Simulation summary

Q: What does r2SCAN give for TiS (10-11) in #187 (slab: large)?
A: The r²SCAN ΔE_ads(Cl) is -2.99 eV, the adsorption energy of OH calculated with the r²SCAN functional is -2.65 eV and the r²SCAN adsorption energy difference ΔE_Cl − ΔE_OH is -0.34 eV.